r²SCAN run on AgSbSe(012) surface (space group P2_1/c) finished: E_surf = 0.22 J/m2
r²SCAN run on TiVCrC (space group P4/nmm), (001) surface finished: E_surf = 2.45 J/m2
r²SCAN run on Cs3SiTe3(110) surface (space group C2/m) (remark: may be polar) finished: E_surf = 0.24 J/m2
r²SCAN run on Ba(O2)3(11-1) surface (space group C2/c) (remark: may be polar) finished: E_surf = 0.20 J/m2
r²SCAN run on SrCu4As2(10-11) surface (space group R-3m) finished: E_surf = 0.80 J/m2
r²SCAN run on VCoSi(013) surface (space group Pnma) finished: E_surf = 2.67 J/m2
r²SCAN run on Na2Mn2GaTe5(100) surface (space group C2) finished: E_surf = 0.22 J/m2
r²SCAN+rVV10 run on BaAuP(10-12) surface (space group P6_3/mmc) finished: E_surf = 0.76 J/m2
r²SCAN run on NbCr2C2(01-11) surface (space group P-3m1) finished: E_surf = 2.15 J/m2
r²SCAN run on Mn3CoGe(211) surface (space group P2_13) finished: E_surf = 1.70 J/m2
GGA-PBEsol run on A15 Nb3Al (space group Pm-3n), (110) surface finished: E_surf = 2.50 J/m2
r²SCAN+rVV10 run on Mn3Te2Cl4 (space group Pnnm), (011) surface finished: E_surf = 0.32 J/m2
r²SCAN run on Li3La2V4O12(100) surface (space group Cmmm) finished: E_surf = 1.02 J/m2
r²SCAN run on Sc4TiN4(001) surface (space group I4/m) finished: E_surf = 1.37 J/m2
r²SCAN run on MnFe6Ni(0001) surface (space group P-6m2) finished: E_surf = 2.09 J/m2
r²SCAN+rVV10 run on Cs3BiTe3(221) surface (space group P2_13) (remark: perhaps lowered by a distortion) finished: E_surf = 0.27 J/m2